Simulation summary

At the PBE level, In₂CTe (R3m, no. 160) ((0001) biaxial strain, ε = -1%) shows a cell length a of 3.973 Å, a lattice parameter c of 22.22 Å, a mass density of 6.058 g/cm3, an average nearest-neighbor distance of 2.387 Å, a shortest center-to-vertex distance in the In coordination polyhedron of 2.201 Å and a distance from indium to the furthest atom in its first coordination sphere of 2.320 Å.
At the MACE-MPA-0 (machine-learned potential) level, the gallium aluminum indium oxide GaAl₂InO₆ (Cm, no. 8) (+2% (001) biaxial strain, out-of-plane dimension fixed) shows a ΔE vs. the undeformed cell of 8.261 meV per atom and a mean in-plane stress σ∥ (positive = tensile) of 5.864 GPa.